Calculated properties

Compound, Space group, System, Functional, Remark, Electron affinity [eV], expt.
rhombohedral MnBi₂Te₄, "R3̄m, #166", "2D form, 2-layer-thick film", PBE+D3(BJ), -, 4.10, -
orthorhombic CsO₃Cl, "Pmn2₁, #31", "(100) slab, t_film = 16.4 Å", DFT-PBE, -, 1.07, -
PbCdSSe, R3m, "(11-20) surface, 6.1 Å film", DFT-r2SCAN, -, 3.30, -
orthorhombic Sc₂AlN₃, "Immm, #71", "(001) slab, t_film = 9.2 Å", DFT (LDA), -, 2.80, -
diamond cubic Si, "Fd3̄m, #227", "(110) slab, H-terminated 7.7 Å slab", revTPSS, -, 3.64, -
ferroelectric LiNbO₃, "R3c, #161", "(112̄0) slab, t_film = 10.3 Å", PBE0@PBE, -, 2.77, LiNbO3 (R3c): electron affinity 1.5 eV
rutile-type SiO₂, -, "(001) slab, t_film = 4.0 Å", HSE06@PBE, -, 4.59, SiO2 (phase not stated): electron affinity 0.9 eV
rhombohedral WSSe, "R3m, #160", "2D form, 4-layer-thick film", DFT (LDA), doubtful, 3.54, -
triclinic CuC₂N₂S₂, "P1̄, #2", "2D form, thickness 1 layer", PBE+D3(BJ), not the ground state, 5.79, -
In₂TeS, -, 2D form, DFT (LDA), -, 3.72, -
beta-PbO, "Pbcm, #57", "2D form, thickness 1 layer", DFT-r2SCAN, -, 1.83, -
Sn2GeSe6, R-3, "sheet, 3 layers", PBE+D3(BJ), -, 5.42, -